Crystal & Space group & Case & Theory & Remark & Result \\
\hline
MgY2ScC & #123 & Hf-on-Sc substitution, 1 in every 6 substituted & r2SCAN+rVV10 & - & substitution energy 0.09 eV \\
CaRhSn2 & #63 & (001) slab, film 7.5 angstroms in thickness & LDA & doubtful: it includes the strain energy of another functional's geometry & surface energy 1.20 J/m2 \\
Hf2Au8Zn & #71 & - & PBEsol & - & volume 17.6 Å³/atom \\
Ti3PdAl2 & #65 & - & PBEsol & - & lowest optical phonon at the zone centre (negative if imaginary) 129.7 cm⁻¹ \\
Pt7Ag6 & #166 & (10-11) slab, film 13.5 angstroms in thickness & mBEEF & - & calculated band gap 0.00 eV \\
ZrAuGa2 & #123 & neutral vacant Au site, 32-atom supercell, referenced to the pure elements & HSE06 & doubtful: it includes the strain energy of another functional's geometry & defect formation energy 1.54 eV \\
Ba2MoO4 & #139 & (001) slab, film 20.2 angstroms in thickness & PBEsol & - & calculated band gap 0.00 eV \\
MnNi14Sn & P4/mmm & neutral Ni vacancy (site 5 of 5), 32-atom cell & r2SCAN & - & density of states within about 0.4 eV of the Fermi level 0.965 states/eV per atom; spin polarisation near the Fermi level -63.79 %; net spin moment of the cell 24.41 μB; largest spin moment on one atom 3.809 μB \\
Au2AgZn & #123 & - & SCAN+rVV10 & - & density of states within about 0.2 eV of the Fermi level 0.262 states/eV per atom; mean Fermi velocity 10.77 10⁵ m/s \\
Hf3Ta2Se10 & #12 & two-dimensional structure, 1-layer-thick film & r2SCAN+D3(BJ) & - & energy of formation -1.18 eV/atom \\
gadolinium ditelluride & #129 & - & r2SCAN & - & net moment 2.33 μB/atom \\
Mg5HfAg4 & #123 & neutral vacant Hf site, 40-atom supercell, referenced to the pure elements & PBEsol & - & defect formation energy 1.83 eV \\
MgHfTiO5 & #36 & - & SevenNet-0 (machine-learned potential) & - & transverse speed of sound in a polycrystal 3.329 km/s; elastic Debye temperature 476.9 K \\
AgCu2GaS4 & Pmn21 & neutral Ag-on-Ga antisite, 32-atom cell & optB88-vdW & - & density of states within about 0.4 eV of the Fermi level 0.671 states/eV per atom \\
InGaNAs & #160 & (11-20) slab, film 9.3 angstroms in thickness & HISS & - & calculated smallest direct gap 0.633 eV \\
SrNi2ZnF8 & Cmmm & (010) surface, 10.5 Å film & HSEsol & doubtful: it includes the strain energy of another functional's geometry & surface energy 0.40 J/m2 \\
ordered CdSi0.5Ge0.5P1.5As0.5 & #1 & - & M11-L & - & mean electron mass 0.12 m_e \\
CoV & #221 & (110) slab, film 10.1 angstroms in thickness & optB88-vdW & doubtful: it includes the strain energy of another functional's geometry & surface energy 2.49 J/m2 \\
Ni3In & Pm-3m & Ga substituting for In, 1 in 8 & r2SCAN & - & density of states within about 0.4 eV of the Fermi level 0.737 states/eV per atom; spin polarisation near the Fermi level -50.15 %; net spin moment of the cell 7.133 μB; largest spin moment on one atom 0.376 μB \\
Zr2TiSi2 & #127 & Sc-on-Ti substitution, 1 in every 6 substituted & LDA & doubtful: it includes the strain energy of another functional's geometry & substitution energy 0.11 eV \\
ordered Ga0.75Al0.25Se0.5S0.5 & #156 & neutral Ga-on-Se antisite defect (site 1 of 2), simulation box of 32 atoms & r2SCAN+D4 & doubtful: the moment doesn't fit the electron count, so bands are partly filled on this k-mesh & net spin moment of the cell 0.555 μB; largest spin moment on one atom 0.125 μB \\
Cs2SnBr2Cl2I2 & #69 & - & PET-OMAD-S (machine-learned potential) & - & highest zone-centre vibration of the computed cell 272.4 cm⁻¹; energy of mixing from Cs2SnBr4I2 and Cs2SnCl4I2 in the I4/mmm structure 2.457 meV/atom \\
lanthanum diselenide & #12 & As-on-Se substitution (next to 4 La and 1 Se), 1 in every 16 substituted & PBEsol & doubtful: the moment doesn't fit the electron count, so bands are partly filled on this k-mesh & net spin moment of the cell 0.561 μB; largest spin moment on one atom 0.139 μB \\
Mg4CdZn3O8 & P3m1 & Fe substituting for Zn (site 2 of 3), 1 in 12 & r2SCAN+rVV10 & doubtful: the moment doesn't fit the electron count, so bands are partly filled on this k-mesh & net spin moment of the cell 4.251 μB; largest spin moment on one atom 3.617 μB \\